According to DSH, TeSeO4 (space group #46) has a median photon energy hν for optical transitions of 8.743 eV.

According to DFT-r2SCAN, a Pd substitutional on Ag (Pd_Ag) in InZn2AgSr (space group #5) (sublattice concentration 1/5) has an a of 6.235 Å, a length of lattice vector b of 11.56 Å, a lattice parameter c of 4.397 Å, an average bond length at the dopant site (5 nearest neighbors) of 2.639 Å and a relative change in volume per atom of -0.603 %.

According to DFT-r2SCAN, a neutral C interstitial in TiTaPt2Al4 (space group Pmm2) (32-atom cell) has an electronic DOS in a window of about ±0.4 eV centered on the Fermi energy of 0.525 states/eV per atom.

At the PBEsol+DMFT level, Mo2VTiO10 (space group #75) shows a largest long-lived d-shell local moment in the paramagnetic state of 0.946 μB and a largest instantaneous d-shell moment m_inst of 1.613 μB.